According to r²SCAN+rVV10, TiO$_{2}$(100) [P4$_{2}$/mnm] on top of ZnSe(100) has a work of separation of 0.277 J/m2, a shortest nearest-neighbor distance across the interface of 2.09 Å and an interfacial dipole energy of -0.151 eV.
At the r²SCAN+rVV10 level, SrF$_{2}$(110) on top of TiNiSn(110) shows a work of separation of 1.12 J/m2, a shortest nearest-neighbor distance across the interface of 1.96 Å and an interfacial dipole energy of -1.78 eV.